Computed values

ZnPbPSb in I212121 by PBE (remark: doubtful) → average DOS within approximately ±0.2 eV of the Fermi level 0.161 states/eV per atom
tetragonal ordered Mo0.5W0.5Se3 in P4mm by PBE (remark: doubtful) → average DOS within approximately ±0.2 eV of the Fermi level 0.345 states/eV per atom
trigonal W-Mo compound WMo2 in P-3m1 by PBEsol → average DOS within approximately ±0.2 eV of the Fermi level 0.555 states/eV per atom, average band velocity magnitude at EF 7.614 10⁵ m/s
orthorhombic Fe-Co-Pd-Ni compound Fe2CoPd2Ni in Amm2, uniaxial strain ∥ [010]: +3%, transverse dimensions constant by PBE → average DOS within approximately ±0.2 eV of the Fermi level 0.865 states/eV per atom, spin polarization near the Fermi level -66.61 %, largest local spin magnetic moment μ_spin 2.996 μ_B, E(ε) − E(0) 7.893 meV per atom, axial stress under uniaxial loading (tensile positive) 6.497 GPa